First-principles data

## InGa7P8 in Amm2, neutral P vacancy (site 2 of 4), 32-atom cell
PBEsol results
mean outward shift of the defect site's first shell of neighbours: -0.153 Å
largest shift of a host atom: 0.797 Å

## Ti-Nb-Al compound Ti₂NbAl₃ in Cmmm, orthorhombic, neutral Ti-on-Nb antisite, 36-atom cell
r²SCAN results
mean outward shift of the defect site's first shell of neighbours: -0.006 Å
largest shift of a host atom: 0.012 Å

## ordered Mg₀.₁₂₅Cd₀.₁₂₅Zn₀.₇₅O in P3m1, trigonal, neutral O vacancy (site 3 of 4), 32-atom cell
r²SCAN results
mean outward shift of the defect site's first shell of neighbours: -0.064 Å
largest shift of a host atom: 0.118 Å

## θ-Al2O3 in C2/m, neutral Al vacancy (4-fold site), 30-atom cell
r²SCAN results
mean outward shift of the defect site's first shell of neighbours: 0.093 Å
largest shift of a host atom: 0.152 Å

## Hf4ZrSe6Te4 in P3m1, neutral Te vacancy (site 3 of 4), 45-atom cell
r²SCAN+D3(BJ) results
mean outward shift of the defect site's first shell of neighbours: 0.293 Å
largest shift of a host atom: 0.342 Å

## LaKGeS₄ in P2₁, monoclinic, neutral La vacancy, 28-atom cell
r²SCAN results
mean outward shift of the defect site's first shell of neighbours: -0.027 Å
largest shift of a host atom: 1.612 Å

## ordered Hg₀.₂₅Zn₀.₇₅S₀.₇₅Te₀.₂₅ in R3m, rhombohedral, neutral S vacancy (site 3 of 3), 32-atom cell
r²SCAN results
mean outward shift of the defect site's first shell of neighbours: -0.251 Å
largest shift of a host atom: 0.689 Å

## LaScFe₂O₆ (lanthanum scandium iron oxide) in R3, rhombohedral, neutral La vacancy, 40-atom cell
r²SCAN results
mean outward shift of the defect site's first shell of neighbours: 0.130 Å
largest shift of a host atom: 0.229 Å